DFT results

formula, symmetry, functional, ⟨q_Bader⟩(Sr) [e], ⟨q_Bader⟩(Dy) [e], ⟨q_Bader⟩(Rh) [e], ⟨q_Bader⟩(O) [e]
rhombohedral Sr₃DyRhO₆, "R-3c, no. 167", r2SCAN, 1.58, 2.04, 1.18, -1.33